Formula, Symmetry, System, Method, Remark, Result, measured
AuAlS2, P4/mmm, "(010)-plane biaxial strain: +1%, cell clamped out of plane", DFT-LDA, -, D(E) averaged from about 0.4 eV below to about 0.4 eV above E_F 0.336 states/eV per atom, -
RuV2NbO8, Cm, +2.25% axial strain along [001] at fixed cross-section, GGA-PBEsol, -, D(E) averaged from about 0.4 eV below to about 0.4 eV above E_F 0.350 states/eV per atom; DOS spin polarization near E_F 42.09 %; largest local magnetic moment (spin contribution) 0.767 μB; elastic strain energy 3.920 meV/atom; uniaxial stress (tension positive) 5.057 GPa, -
RuCuAl4, P4/nmm, "(001)-plane biaxial strain: +2%, cell clamped out of plane", r²SCAN, -, D(E) averaged from about 0.4 eV below to about 0.4 eV above E_F 0.398 states/eV per atom; elastic strain energy 10.21 meV/atom; average in-plane stress (tensile positive) 4.893 GPa, -
CuZnO2, P3m1, at 10 GPa, GGA-PBE, -, D(E) averaged from about 0.4 eV below to about 0.4 eV above E_F 0.564 states/eV per atom, -
VMn3O8, Pmmm, -, DFT-LDA, -, D(E) averaged from about 0.4 eV below to about 0.4 eV above E_F 0.361 states/eV per atom; DOS spin polarization near E_F 2.91 %; largest local magnetic moment (spin contribution) 2.459 μB, -
Hf3Ni2Si3, Cmcm, -, GGA-PBE, -, D(E) averaged from about 0.4 eV below to about 0.4 eV above E_F 0.489 states/eV per atom, -
ScTi6Sn6, P6/mmm, -, r²SCAN, -, D(E) averaged from about 0.4 eV below to about 0.4 eV above E_F 0.927 states/eV per atom, -
LiNbS2, P-3m1, -, DFT-LDA, -, D(E) averaged from about 0.4 eV below to about 0.4 eV above E_F 0.328 states/eV per atom, -
Ti2VCN2, C2/m, "biaxial ε_∥ = -0.5%, (100) plane", DFT-LDA, -, D(E) averaged from about 0.4 eV below to about 0.4 eV above E_F 0.422 states/eV per atom; elastic strain energy 0.862 meV/atom; average in-plane stress (tensile positive) -3.181 GPa, -
Ni5AuZn6, Pmmm, "biaxial ε_∥ = +1%, (100) plane", GGA-PBEsol, -, D(E) averaged from about 0.4 eV below to about 0.4 eV above E_F 0.356 states/eV per atom; elastic strain energy 1.018 meV/atom; average in-plane stress (tensile positive) 1.192 GPa, -
V4AlC3 MAX phase, P63/mmc, +1.5% biaxial strain in the (0001) plane, LAK, -, D(E) averaged from about 0.4 eV below to about 0.4 eV above E_F 0.434 states/eV per atom, -
MgFe6Ga6, P6/mmm, -, GGA-PBEsol, -, D(E) averaged from about 0.4 eV below to about 0.4 eV above E_F 0.529 states/eV per atom; DOS spin polarization near E_F -28.81 %; largest local magnetic moment (spin contribution) 1.893 μB, -
ordered Si3.5Ge0.5C3, R3m, at 3 GPa, rev-vdW-DF2, -, D(E) averaged from about 0.4 eV below to about 0.4 eV above E_F 0.124 states/eV per atom, -
W3VS5Se3, P3m1, -, GGA-PBEsol, -, D(E) averaged from about 0.4 eV below to about 0.4 eV above E_F 0.190 states/eV per atom; DOS spin polarization near E_F -9.40 %; largest local magnetic moment (spin contribution) 0.848 μB, -
ordered Hf0.125Ti0.875N, P2/m, "biaxial ε_∥ = -1.5%, (100) plane", GGA-PBEsol, -, D(E) averaged from about 0.4 eV below to about 0.4 eV above E_F 0.381 states/eV per atom; elastic strain energy 8.834 meV/atom; average in-plane stress (tensile positive) -9.912 GPa, -
W2ReO9, Cmmm, -, AM05, -, D(E) averaged from about 0.4 eV below to about 0.4 eV above E_F 0.132 states/eV per atom, -
ReMoWSe9, P3m1, -, r²SCAN, doubtful, D(E) averaged from about 0.4 eV below to about 0.4 eV above E_F 0.621 states/eV per atom, -
CuInSiO4, I212121, at 3 GPa, GGA-PBEsol, doubtful: it relaxed to a cell whose proportions differ from the given one's by over 8%, D(E) averaged from about 0.4 eV below to about 0.4 eV above E_F 0.373 states/eV per atom, -
CoNi3Si2, Pmc21, strained +3% in shear between [100] and [010], SCAN, -, D(E) averaged from about 0.4 eV below to about 0.4 eV above E_F 0.488 states/eV per atom, -
Co2PtNiGe8, C2/m, "biaxial ε_∥ = +1.6%, (001) plane", GGA-PBEsol, -, D(E) averaged from about 0.4 eV below to about 0.4 eV above E_F 0.351 states/eV per atom; elastic strain energy 4.043 meV/atom; average in-plane stress (tensile positive) 2.638 GPa, -
MnFeNiO4, Imma, at 2.5 GPa, GGA-PBEsol, -, D(E) averaged from about 0.4 eV below to about 0.4 eV above E_F 0.361 states/eV per atom; largest local magnetic moment (spin contribution) 3.374 μB, -
MgCr4O8, F-43m, -, GGA-PBE, -, D(E) averaged from about 0.4 eV below to about 0.4 eV above E_F 0.509 states/eV per atom; DOS spin polarization near E_F 99.93 %; largest local magnetic moment (spin contribution) 2.086 μB, -
TaWMo2Si8, Pmmm, +1.5% biaxial strain in the (100) plane, PBEsol+SOC, -, D(E) averaged from about 0.4 eV below to about 0.4 eV above E_F 0.221 states/eV per atom, -
LiAuB2C2, Imm2, -, SCAN, -, D(E) averaged from about 0.4 eV below to about 0.4 eV above E_F 0.117 states/eV per atom, -
Hf2Zr3MoN6, Cm, "biaxial ε_∥ = -1.5%, (100) plane", GGA-PBEsol, -, D(E) averaged from about 0.4 eV below to about 0.4 eV above E_F 0.354 states/eV per atom, -
WMo3Te8, Pm, -2% biaxial strain in the (001) plane, DFT-LDA, -, D(E) averaged from about 0.4 eV below to about 0.4 eV above E_F 0.329 states/eV per atom, -
Li7Sn2, Cmmm, "+1.5% uniaxial strain along [010], other dimensions held", rev-vdW-DF2, -, D(E) averaged from about 0.4 eV below to about 0.4 eV above E_F 0.179 states/eV per atom; elastic strain energy 0.817 meV/atom; uniaxial stress (tension positive) 0.914 GPa, -
MnB4 (manganese tetraboride), Pnnm, ferromagnetically ordered, DFT-LDA, -, D(E) averaged from about 0.4 eV below to about 0.4 eV above E_F 0.280 states/eV per atom; DOS spin polarization near E_F 3.18 %; largest local magnetic moment (spin contribution) 0.401 μB, -
Fe5Si3, P63/mcm, -, vdW-DF-C09, -, D(E) averaged from about 0.4 eV below to about 0.4 eV above E_F 0.870 states/eV per atom; DOS spin polarization near E_F -38.39 %; largest local magnetic moment (spin contribution) 1.698 μB, "ordered moment 1.55 μB (D8_8 (Mn5Si3 type), for Fe, 0 K, 6g site)"
magnetite (Fe3O4), Fd-3m, -, r²SCAN, -, D(E) averaged from about 0.4 eV below to about 0.4 eV above E_F 0.474 states/eV per atom; DOS spin polarization near E_F -71.00 %; largest local magnetic moment (spin contribution) 3.841 μB, "ordered moment 3.7 μB (powder, for Fe, 298 K, B (octahedral) site, room temperature uncertain)"
Nb2CN, R-3m, -, r²SCAN, -, D(E) averaged from about 0.4 eV below to about 0.4 eV above E_F 0.296 states/eV per atom, -
Fe2HfO4, Fd-3m, -, GGA-PBEsol, -, D(E) averaged from about 0.4 eV below to about 0.4 eV above E_F 0.567 states/eV per atom; DOS spin polarization near E_F -99.89 %; largest local magnetic moment (spin contribution) 3.583 μB, -